Simulation summary

Compound  Symmetry  System  Functional  Atomic volume [Å³ per atom]
trigonal indium gallium nitride InGa$_{2}$N$_{3}$  P3m1  under biaxial strain of +1% in the (0001) plane  PET-OMat-S (machine-learned potential)  13.4
orthorhombic hafnium niobium titanium oxide HfNbTi$_{2}$O$_{8}$  Pmmm  under biaxial strain of +1% in the (100) plane  DFT-PBE  11.7
tetragonal lead strontium niobium oxide PbSrNb$_{2}$O$_{6}$  P4/mmm  under biaxial strain of -2.4% in the (001) plane  PET-OMAD-S (machine-learned potential)  12.7
TaNbP2  Pmma  -  r²SCAN+SOC  16.1